With r²SCAN, we obtain for ZrSi (zirconium monosilicide) (space group Fm-3m) a DOS near E_F (about ±0.2 eV) of 0.219 states/eV per atom, a ⟨v_F⟩ of 4.658 10⁵ m/s, a G_Hill of 49.99 GPa, an isotropic Young's modulus in the Voigt–Reuss–Hill (VRH) scheme of 131.1 GPa, a relative energy E_rel (reference: Pnma structure) of 230.3 meV atom⁻¹ and an isotropic Poisson ratio (VRH) of 0.312.
With WC, we obtain for IrGe (space group Pnma) (-0.5% biaxial strain in the (001) plane) a DOS near E_F (about ±0.2 eV) of 0.539 states/eV per atom.
Calculations on RuNbO4 (space group Cmmm) (+2.4% biaxial strain in the (001) plane) with r²SCAN yield a DOS near E_F (about ±0.2 eV) of 0.354 states/eV per atom, a spin polarization around the Fermi energy of -68.88 % and a max. atomic spin moment m_s of 1.034 Bohr magnetons.
Calculations on TaNbAl6 (space group Cmmm) (-2.25% biaxial strain in the (010) plane, other dimensions held) with LAK yield a DOS near E_F (about ±0.2 eV) of 0.112 states/eV per atom.
With rVV10, we obtain for Fe2PdMn (space group P3m1) (+2% biaxial strain in the (0001) plane) (remark: not the ground state; doubtful) a DOS near E_F (about ±0.2 eV) of 1.263 states/eV per atom, a ⟨v_F⟩ of 2.460 10⁵ m/s, a spin polarization around the Fermi energy of -24.36 %, a max. atomic spin moment m_s of 2.643 Bohr magnetons, a strain energy of -8.915 meV atom⁻¹ and a ⟨σ_∥⟩ (tension positive) of 4.559 GPa.
Calculations on MoRu2Al (space group Fm-3m) with r²SCAN+rVV10 yield a DOS near E_F (about ±0.2 eV) of 0.893 states/eV per atom, a ⟨v_F⟩ of 2.567 10⁵ m/s, a G_Hill of 101.3 GPa, an isotropic Young's modulus in the Voigt–Reuss–Hill (VRH) scheme of 270.0 GPa, a second-order elastic constant C11 of 366.6 GPa and a second-order elastic constant C12 of 218.3 GPa.
Calculations on Ti3Te4 (space group C2/m) (-1% biaxial strain in the (001) plane) with PBE yield a DOS near E_F (about ±0.2 eV) of 0.876 states/eV per atom, a strain energy of 1.854 meV atom⁻¹ and a ⟨σ_∥⟩ (tension positive) of -1.238 GPa.
Calculations on ScVCl6 (space group P-31m) with r²SCAN yield a DOS near E_F (about ±0.2 eV) of 0.681 states/eV per atom, a spin polarization around the Fermi energy of 100 % and a max. atomic spin moment m_s of 1.708 Bohr magnetons.